When Ge on the Bi site in CsLi2BiBr6 [R-3, rhombohedral] (1 out of 4) is calculated with PET-OMat-S (machine-learned potential), the substitution energy is 1.3 eV. We ran DFT-LDA on vanadium on the Si site (site 5 of 5) in 15R-SiC [R3m, rhombohedral] (1 out of 35) (remark: doubtful: it includes the strain energy of another functional's geometry) and found that its substitution energy is 2.7 eV. We ran r²SCAN on Ni on the Pd site in a sheet of FePd2O6 (1 out of 8) (remark: doubtful: the cells may be in different spin or electronic states, so their differences needn't come from the stated change) and found that its substitution energy is -2.5 eV. When Al on the Si site in Hg2SiTe4 [I-4, tetragonal] (1 out of 5) is calculated with DFT-LDA, the substitution energy is -0.6 eV. We ran r²SCAN on As on the Se site (site 4 of 7) in Hf2Zr3Se7Te3 [P1, triclinic] (1 out of 14) (remark: doubtful: it includes the strain energy of another functional's geometry) and found that its substitution energy is 1.9 eV. We ran PET-OMAD-S+D3(BJ) (machine-learned potential) on As substituting for Ti in Ti3Al [P63/mmc] (1 in 18) and found that its substitution energy is -1.0 eV. When Pd on the Ru site (site 1 of 2) in Ru3Rh2CoAl6 [C2/m, monoclinic] (1 out of 6) is calculated with HSE, the substitution energy is -0.7 eV. When Br substituting for Se (site 3 of 5) in Ge8SSe7 [Pm] (1 in 14) is calculated with DFT-LDA, the substitution energy is 0.0 eV. We ran r²SCAN on Ca substituting for Ba in BaAg2Sn2 [I4/mmm] (1 in 5) and found that its substitution energy is 0.8 eV. When P substituting for C (site 3 of 3) in Hf4NbC5 [R-3m] (1 in 20) is calculated with r²SCAN, the substitution energy is 1.0 eV. When Mn on the Ge site in scheelite HfGeO4 (1 out of 4) is calculated with WC (remark: doubtful: it includes the strain energy of another functional's geometry), the substitution energy is 0.5 eV. We ran HSE06+D3(BJ) on S substituting for I (site 2 of 3) in ZrI2Cl [Amm2] (1 in 16) and found that its substitution energy is -0.2 eV. When I on the S site in IrSF [R3m, rhombohedral] (1 out of 16) is calculated with r²SCAN+D3(BJ), the substitution energy is 2.8 eV. When Ir on the Sb site (3-fold site) in Sb4Te3 [R-3m, rhombohedral] (1 out of 16) is calculated with HSE (remark: doubtful: it includes the strain energy of another functional's geometry), the substitution energy is 0.5 eV. When Br substituting for Se (6-fold site) in Ba3MgY3Se8 [R-3m] (1 in 16) is calculated with OFR2 (remark: doubtful: it includes the strain energy of another functional's geometry), the substitution energy is 1.1 eV. We ran DFT-LDA on Sn on the Pt site in PtTe [R-3m, rhombohedral] (1 out of 14) (remark: doubtful: it includes the strain energy of another functional's geometry) and found that its substitution energy is 0.7 eV. We ran r²SCAN on Ru on the Mn site in MnGa4 [R-3m, rhombohedral] (1 out of 6) and found that its substitution energy is -0.4 eV. We ran GGA-PBEsol on Mn on the Mg site in MgSc2Au [P4/mmm, tetragonal] (1 out of 8) and found that its substitution energy is 0.2 eV. When Ce substituting for Ti (12-fold site) in Ti5Te4 [I4/m] (1 in 15) is calculated with MACE-MPA-0 (machine-learned potential), the substitution energy is 0.8 eV. When Co on the Rh site in KRhO2 [R-3m, rhombohedral] (1 out of 7) is calculated with r²SCAN (remark: doubtful: two programs disagree under PBEsol), the substitution energy is -0.4 eV. We ran rVV10 on Te on the S site (site 1 of 7) in Hf3ZrS7Se [P3m1, trigonal] (1 out of 28) and found that its substitution energy is 1.5 eV. When Pt substituting for Ag (next to 3 Te) in Rb2Ag2SeTe [P-6m2] (1 in 8) is calculated with SevenNet-l3i5 (machine-learned potential), the substitution energy is 0.6 eV. We ran r²SCAN on V substituting for Ti in Ti2Ir6B [Fm-3m] (1 in 8) and found that its substitution energy is 1.8 eV. We ran PET-OMAD-S (machine-learned potential) on Y substituting for Sr (site 1 of 2) in Sr2Ag2SeTeF2 [P4mm] (1 in 8) and found that its substitution energy is 0.5 eV. We ran PET-OMat-S (machine-learned potential) on Zn on the Mg site in Mg2TaPt3 [P4/mmm, tetragonal] (1 out of 8) and found that its substitution energy is 0.4 eV. We ran r²SCAN on Cu substituting for Mn in MnRh2Ga [Fm-3m] (1 in 8) and found that its substitution energy is 1.0 eV. When Ru substituting for Zn (site 3 of 3) in alpha-Zn3P2 [P42/nmc] (1 in 24) is calculated with MACE-MPA-0 (machine-learned potential), the substitution energy is 1.0 eV. When Au substituting for Co (site 1 of 4) in Co4Si5 [P21/m] (1 in 16) is calculated with r²SCAN+rVV10, the substitution energy is 1.5 eV. We ran SevenNet-0 (machine-learned potential) on K substituting for Cs in Cs2TaBr2I4 [C2/m] (1 in 8) and found that its substitution energy is 0.4 eV. When W on the Mo site (site 2 of 2) in VMo2TaS8 [Pmm2, orthorhombic] (1 out of 4) is calculated with rVV10, the substitution energy is 0.2 eV. When Mg on the Si site in BaSi2 [P6/mmm, hexagonal] (1 out of 24) is calculated with r²SCAN-L (remark: doubtful: it includes the strain energy of another functional's geometry), the substitution energy is -0.4 eV. When Bi on the Ge site (site 1 of 2) in GeS2 [Fdd2, orthorhombic] (1 out of 12) is calculated with DFT-LDA (remark: doubtful: it includes the strain energy of another functional's geometry), the substitution energy is 1.4 eV.